Computed values

bare (0001) surface of α-Al₂O₃, surface Al atom (bonded to 3 O, and to N of the adsorbate; 0.3 Å above the adsorbate-free surface's top heavy atom) beside intact adsorbed SiH2(NHtBu)2, coverage 0.73 per nm² | r2SCAN ΔSCF on r2SCAN+rVV10 geometries (remark: its lab check passed, but had no case like this; partly dissociated, with a bond stretched by over 18%; a bond of the surface opens) | ΔBE(Al 2p3/2) vs. the substrate peak -0.83 eV | Al 2p3/2 XPS shift due to initial-state effects, measured from the substrate's own peak -1.04 eV | core-hole screening contribution to the Al 2p3/2 BE shift relative to the substrate signal 0.21 eV
bare AlN(101̄0) surface, surface Al atom (bonded to 3 N, and to N of the adsorbate; level with the adsorbate-free surface's top heavy atom) beside intact adsorbed NH3, coverage 1.08 per nm² | PBEsol ΔSCF on r2SCAN+rVV10 geometries (remark: its lab check passed, but had no case like this) | ΔBE(Al 2p3/2) vs. the substrate peak 0.40 eV
non-crystalline SiO₂ carrying 4.1 Si-CH₃ terminations per nm² of surface, Al atom (in C2H6Al; bonded to 2 C, and to O of the surface) of reacted AlMe3 (split into C2H6Al (on O) and CH3 (on Si)), coverage 0.69 per nm² | r2SCAN ΔSCF on r2SCAN+rVV10 geometries (remark: not checked against measurements; one small patch, and a learned potential made the glass; other products may be lower) | Al 2p3/2 XPS binding energy relative to that of Al with 3 C neighbours in trimethylaluminium vapour -0.11 eV | initial-state part of the Al 2p3/2 shift (relative to Al bonded to 3 C in gaseous AlMe3) 0.56 eV | final-state (screening) part of the Al 2p3/2 shift (relative to Al bonded to 3 C in gaseous AlMe3) -0.67 eV
bare RuAl(110) surface, surface Al atom (bonded to 6 Ru and 3 Al, and to O of the adsorbate; 0.1 Å above the adsorbate-free surface's top heavy atom) beside intact adsorbed HCHO, coverage 1.00 per nm² | r2SCAN ΔSCF on r2SCAN+rVV10 geometries (remark: its lab check passed, but had no case like this) | ΔBE(Al 2p3/2) vs. the substrate peak 0.65 eV | Al 2p3/2 XPS shift due to initial-state effects, measured from the substrate's own peak 0.67 eV | core-hole screening contribution to the Al 2p3/2 BE shift relative to the substrate signal -0.02 eV
bare NiAl(110), surface Al atom (bonded to 6 Ni and 3 Al, and to O of the adsorbate; 0.1 Å above the adsorbate-free surface's top heavy atom; one of 3 alike) beside reacted O3 (split into 3 × O (on Al and Ni)), coverage 1.08 per nm² | RPBE ΔSCF on r2SCAN+rVV10 geometries (remark: its lab check passed, but had no case like this; other products may be lower) | ΔBE(Al 2p3/2) vs. the substrate peak 0.27 eV